Computed values

* Mo2SnPbO8 in P21: DFT-HSE06 D_calc 5.028 g/cm³, mean NN distance 1.833 Å, unit-cell parameter a 7.527 Å, unit cell dimension b 7.516 Å, c 7.543 Å, conventional unit-cell parameter β 91.23 degrees
* AsCuGa2S2 in #119: DFT-r2SCAN D_calc 4.740 g/cm³, mean NN distance 2.333 Å, unit-cell parameter a 3.843 Å, c 16.23 Å, S-site bond length averaged over the 4 nearest neighbours 2.322 Å
* AsCa2Sn3 in #8: DFT-r2SCAN D_calc 5.230 g/cm³, mean NN distance 2.905 Å, unit-cell parameter a 9.413 Å, unit cell dimension b 8.531 Å, c 8.302 Å, conventional unit-cell parameter β 103.1 degrees
* AgCsO4Os in #82: DFT-r2SCAN D_calc 5.138 g/cm³, mean NN distance 2.050 Å, unit-cell parameter a 6.379 Å, c 7.863 Å, Ag-site bond length averaged over the 4 nearest neighbours 2.312 Å
* In2RbSe2Tl in #2: DFT-PBEsol D_calc 6.201 g/cm³, mean NN distance 2.880 Å, unit-cell parameter a 6.634 Å, unit cell dimension b 6.708 Å, c 9.323 Å, average distance from Rb to its 14 nearest neighbors 3.725 Å
* ordered Ti0.5Hf0.5N in #166: DFT-r2SCAN D_calc 9.954 g/cm³, mean NN distance 2.186 Å, unit-cell parameter a 3.118 Å, c 15.12 Å, Ti-site bond length averaged over the 6 nearest neighbours 2.175 Å
* Al6As5P in #156: DFT-r2SCAN D_calc 3.492 g/cm³, mean NN distance 2.434 Å, unit-cell parameter a 3.982 Å, c 19.65 Å, Al-site bond length averaged over the 4 nearest neighbours 2.445 Å
* MgS in F-43m: DFT-r2SCAN D_calc 2.062 g/cm³, mean NN distance 2.452 Å, unit-cell parameter a 5.662 Å, Mg-site bond length averaged over the 4 nearest neighbours 2.452 Å; vs observed: a = 5.62 Å (zincblende); MgS (Fm-3m): density = 2.68 g/cm³ (pycnometry)
* Sc2S in P-3m1: DFT-r2SCAN D_calc 3.246 g/cm³, mean NN distance 2.563 Å, unit-cell parameter a 3.542 Å, c 5.743 Å, S-site bond length averaged over the 6 nearest neighbours 2.563 Å
* BeZnSe2 in P-4m2: DFT-r2SCAN D_calc 4.850 g/cm³, mean NN distance 2.309 Å, unit-cell parameter a 3.815 Å, c 5.465 Å, minimum distance from Zn to any other atom 2.429 Å
* B3Cr in #166: DFT-r2SCAN D_calc 4.449 g/cm³, mean NN distance 1.825 Å, unit-cell parameter a 5.120 Å, c 8.327 Å, Cr-site bond length averaged over the 12 nearest neighbours 2.200 Å
* PdPt3Y2Zn2 in #156: DFT-r2SCAN D_calc 11.20 g/cm³, mean NN distance 2.697 Å, unit-cell parameter a 4.364 Å, c 8.993 Å, Zn-site bond length averaged over the 6 nearest neighbours 2.627 Å
* BaErB2O6 in R-3: DFT-PBEsol D_calc 5.146 g/cm³, mean NN distance 1.589 Å, unit-cell parameter a 5.197 Å, c 17.47 Å, Er-site bond length averaged over the 6 nearest neighbours 2.172 Å
* CHf5 in #166: r2SCAN+D3(BJ) D_calc 12.97 g/cm³, mean NN distance 2.687 Å, unit-cell parameter a 3.219 Å, c 38.72 Å, mean first-shell distance ⟨R⟩ for the Hf site 3.026 Å
* CaS2Sc in #123: DFT-r2SCAN D_calc 3.090 g/cm³, mean NN distance 2.716 Å, unit-cell parameter a 3.841 Å, c 5.433 Å, Sc-site bond length averaged over the 6 nearest neighbours 2.716 Å
* Al2Ba3O9W in #164: DFT-r2SCAN D_calc 7.088 g/cm³, mean NN distance 2.086 Å, unit-cell parameter a 5.589 Å, c 6.875 Å, Al-site bond length averaged over the 6 nearest neighbours 2.004 Å